Simulation summary

Within PET-MAD-S 1.6 (machine-learned potential), the lithium gold copper germanide Li4Au3Cu3Ge2 in Cm is found to have a frequency of the lowest Γ-point optical mode (negative values denote imaginary frequencies) of 17.73 cm-1.

Within PET-MAD-S 1.6 (machine-learned potential), the tantalum niobium tungsten oxide Ta2NbWO8 in P2/m is found to have a frequency of the lowest Γ-point optical mode (negative values denote imaginary frequencies) of 75.86 cm-1.

the zirconium molybdenum nitride ZrMoN2 in P-6m2 was studied in PET-OMAD-S (machine-learned potential), where its frequency of the lowest Γ-point optical mode (negative values denote imaginary frequencies) equals 150.9 cm-1.

Within PET-MAD-S 1.6+D3(BJ) (machine-learned potential), TiNF in F-43m (on the lattice of HfNF) is found to have a frequency of the lowest Γ-point optical mode (negative values denote imaginary frequencies) of -191.1 cm-1.

Within MACE-MPA-0 (machine-learned potential), Al6PAs5 in P3m1 is found to have a frequency of the lowest Γ-point optical mode (negative values denote imaginary frequencies) of 45.52 cm-1.

cubic lanthanum gallate (at p = 2 GPa) was studied in MACE-MPA-0 (machine-learned potential), where its frequency of the lowest Γ-point optical mode (negative values denote imaginary frequencies) equals 54.81 cm-1.

Within PET-OMat-S (machine-learned potential), the cadmium zinc telluride CdZnTe2 in R3m (-2.4% biaxial strain parallel to (0001)) is found to have a frequency of the lowest Γ-point optical mode (negative values denote imaginary frequencies) of 33.59 cm-1.

Within PET-OMat-S (machine-learned potential), Li2BaSi4 in Ima2 is found to have a frequency of the lowest Γ-point optical mode (negative values denote imaginary frequencies) of -43.53 cm-1.

cubic BZO (+1.5% biaxial strain parallel to (001)) was studied in MACE-MPA-0 (machine-learned potential), where its frequency of the lowest Γ-point optical mode (negative values denote imaginary frequencies) equals 67.98 cm-1.

GaAlAsSb in R3m was studied in PET-OMat-S (machine-learned potential), where its frequency of the lowest Γ-point optical mode (negative values denote imaginary frequencies) equals 51.45 cm-1.

Within PBEsol, C15 ZrIr2 is found to have a frequency of the lowest Γ-point optical mode (negative values denote imaginary frequencies) of -81.88 cm-1.

In2AsSb in P-4m2 (on the lattice of In2PSb) was studied in vdW-DF-cx, where its frequency of the lowest Γ-point optical mode (negative values denote imaginary frequencies) equals 28.34 cm-1.